Simulation summary

| Crystal | Space group | Theory | Result |
|---|---|---|---|
| Ta3SIBr6 | P3m1, trigonal | r2SCAN+rVV10 | electron mass (in the ab plane) 8.9 m_e; electron mass (along c) 1.3 m_e |
| GaH2P3O10·2H2O | P2/c | r2SCAN+rVV10 | electron mass (along b) 0.50 m_e; electron mass (at 10° from c) 0.51 m_e; electron mass (at 10° from the normal to the bc plane) 0.53 m_e |